Computed values

## O6SeTe (space group R-3, no. 148)
HSE06 hybrid DFT results
theoretical electronic band gap: 2.58 eV

## MgO6SeSn (space group P312, no. 149)
r2SCAN meta-GGA results
remark: doubtful
mh* (harmonic average over directions): 3.919 m_0

## ordered Rb0.5Li0.5Br (space group Immm, no. 71), at 3 GPa
GGA-PBEsol results
lowest q = 0 optical phonon frequency ν_opt (minus sign if imaginary): 42.61 cm⁻¹
mean electronic dielectric constant ε∞: 3.029
n∞ (orientational average): 1.740

## AsCsO3 (space group Pmmn, no. 59)
HLE16 results
me*: 1.06 m_0

## ordered TlOCl0.5I0.5 (space group Pmm2, no. 25), (001) in-plane biaxial strain of +1.2%
r2SCAN+D3(BJ) results
volume: 23.9 A^3/atom

## AuMoNbTa (space group F-43m, no. 216)
WC results
volume: 17.0 A^3/atom

## LuNbO4 (space group P21/c, no. 14)
SevenNet-0 (machine-learned potential) results
volume: 13.1 A^3/atom

## ordered Na1.5Li0.5ZrSe3 (space group C2/m, no. 12)
GGA-PBEsol results
me*: 0.63 m_0

## ordered In0.6Al0.4P0.4Sb0.6 (space group R3m, no. 160), [1-100] axis strained uniaxially by +1.5%
PET-OMat-S (machine-learned potential) results
E(ε) − E(0): 1.037 meV atom⁻¹
σ (uniaxial, tension positive): 0.766 GPa

## Ta5Ru3 (space group Cmmm)
r2SCAN meta-GGA results
theoretical electronic band gap: 0.00 eV

## As2B2In2PSb (space group Pm, no. 6)
GGA-PBEsol results
theoretical electronic band gap: 0.00 eV

## BaBi2CaZn (space group Cmc21, no. 36)
PET-OMAD-S+D3(BJ) (machine-learned potential) results
compression modulus: 39 GPa

## CNTa2Zr2 (space group P2/m, no. 10)
SevenNet-0 (machine-learned potential) results
compression modulus: 183 GPa

## MgP4 (space group P21/c), at 7.5 GPa
optB88-vdW results
theoretical Eg (direct): 0.458 eV

## MgIn3Ga2O8 (space group Imm2)
HSE06 hybrid DFT results
E_f: -1.76 eV atom⁻¹

## VW2Zr (space group P4/mmm, no. 123)
SevenNet-l3i5 (machine-learned potential) results
remark: doubtful: it relaxed to a cell whose proportions differ from the given one's by over 8%
E_f: -0.03 eV atom⁻¹